When MgZnSi2N4 in I-4 is calculated with RPA@r2SCAN, the energy of mixing from ZnSiN2 and MgSiN2 in the I-42d structure is -1.907 meV/atom.